Computed values

We ran r²SCAN+rVV10 on NaCl-type BaS and found that its D_calc is 4.31 g/cm^3, its energy relative to competing phases is -327 meV/atom and its atomisation energy per atom is 5.10 eV per atom. When it is measured, the density is 4.25 g/cm³ (cubic, 298 K) and the cohesive energy is 918 kJ/mol, or 4.76 eV per atom (heats of formation).
We ran r²SCAN+rVV10 on the zirconium nitride Zr5N6 in C2/m and found that its D_calc is 6.37 g/cm^3, its energy relative to competing phases is 32 meV/atom, its atomisation energy per atom is 7.24 eV per atom and its N(EF) is 0.24 per eV per atom.
We ran r²SCAN+rVV10 on Ag2HgGeTe2Se2 in C2 and found that its D_calc is 6.61 g/cm^3, its energy relative to competing phases is 32 meV/atom and its atomisation energy per atom is 2.85 eV per atom.
When MnFe2Co3 intermetallic in P-3m1 is calculated with r²SCAN, the D_calc is 8.27 g/cm^3, the energy relative to competing phases is 0 meV/atom, the atomisation energy per atom is 4.68 eV per atom and the N(EF) is 0.15 per eV per atom.
When La2InO2 in I4/mmm is calculated with r²SCAN, the D_calc is 5.93 g/cm^3, the energy relative to competing phases is 20 meV/atom and the atomisation energy per atom is 5.85 eV per atom.
When NbPt3 intermetallic in Pmmn is calculated with r²SCAN+rVV10, the D_calc is 18.18 g/cm^3, the energy relative to competing phases is -79 meV/atom, the atomisation energy per atom is 7.01 eV per atom and the N(EF) is 0.57 per eV per atom.
We ran r²SCAN on Ba3(PO4)2 in R-3m and found that its D_calc is 5.23 g/cm^3 and its atomisation energy per atom is 5.87 eV per atom. As measured, it has a density of 5.25 g/cm³.
We ran r²SCAN on hexagonal perovskite Ba5Ta4O15 and found that its D_calc is 7.94 g/cm^3, its energy relative to competing phases is -41 meV/atom and its atomisation energy per atom is 6.84 eV per atom.